Simulation summary

r2SCAN predicts that a germanium-site vacancy adjacent to a silicon-on-germanium substitution (V_Ge–Si_Ge) in tetragonal GeO2 (charge -4, C1 but nearly Cs symmetry, atom: the defect's Si, with 6 O as neighbours) has a largest eigenvalue of the on-site force-constant matrix (all other atoms held fixed) of 31.3 eV/Å², a second-largest eigenvalue of the single-atom Hessian (all other atoms frozen) of 27.5 eV/Å² and a lowest eigenvalue of the single-atom Hessian (all other atoms frozen) of 21.2 eV/Å². rev-vdW-DF2 gives the reaction SiHCl3* → SiHCl2* + Cl* on Mo(321) (remark: not checked against measurements) a ΔE of reaction with adsorbates at infinite separation of -3.59 eV. rev-vdW-DF2 gives Si2H6(ads) on CoSi2(111) (Si-term., 1.8 PF3/nm² preadsorbed) (1.12 nm² cell) a d_max(Si-H) within the adsorbate of 1.50 angstrom and a Si–Si bond length in the adsorbate of 2.35 angstrom. transition-state theory on optB88-vdW//r2SCAN+rVV10 gives the reaction O-H* + Hf(MeCp)2Me2 → O-Hf(MeCp)2Me* + CH4 (Hf(MeCp)2Me2 = dimethylbis(methylcyclopentadienyl)hafnium) at a full inhibitor layer of butanethiol (bound by BuSH + OH* → C4H9S* + H2O; 3.3 per nm²), less one molecule per cell, on amorphous HfO2 with 6.7 OH per nm² (1.19 nm² cell, gas at 10 Pa) (remark: not checked against measurements; one patch of a glass that a learned potential made; with estimated vibrations) a kB T² d ln k/dT for the reaction from the adsorbed state at 250 °C of 0.41 eV, a base-10 logarithm of the unimolecular rate constant from the adsorbed state in s⁻¹ at 250 °C of 7.7, a log10 of the rate constant of the reverse reaction in s⁻¹ at 250 °C of -10.9, a log10[k_des(product) (s⁻¹)] at 250 °C of 13.0 and a lg of the reactive collision probability at the surface at 250 °C of -0.6. PBEsol predicts that a single Mo adatom on Ta(110) under 1.5% of biaxial compression (remark: not checked against measurements) has a lowest hopping diffusion barrier of 0.576 eV. HSE06 predicts that a mercury-on-silicon substitution (Hg_Si) in alpha-quartz SiO2 (in its lowest form at each charge) (remark: not checked against measurements) has a ΔV_rel (q = -1, EF = EV) of 23.3 Å^3 and a V_rel (q = -1, EF = CBM) of 6.5 Å^3. harmonic transition-state theory on rev-vdW-DF2 gives the reaction Ni(CH3N(CH3)CH2C(CH3)O)(dmap)* → Ni(dmap)* + CH3N(CH3)CH2C(CH3)O* on Ni(111) (dmap: 1-dimethylamino-2-propoxide) (remark: this method missed its lab check on barriers; no saddle was found on the path) a lg(k_fwd/s⁻¹) at 200 °C of 9.7, a lg(k_fwd/s⁻¹) at 300 °C of 10.5, a lg(k_fwd/s⁻¹) at 400 °C of 11.1 and a log10 of the reverse rate coefficient in s⁻¹ per surface site at 300 °C, for unit coverages of the reacting species of 9.0. scalar-relativistic LDA predicts that the Sb–Os pair (neutral atoms, isolated) (lowest electronic state found, head-on collision, by centre-of-mass energy) (remark: not checked against measurements) has an apsis of the collision at 300 eV of 0.999 angstrom, an apsis of the collision at 1000 eV of 0.751 angstrom and an apsis of the collision at 3000 eV of 0.554 angstrom.